First-principles data

Compound & Space group & Functional & Remark & Hole effective mass (harmonic mean over directions) [m0] \\
\hline
SbGa$_{3}$Se$_{4}$Te$_{2}$ & Cm & GGA-PBEsol & doubtful & 0.565 \\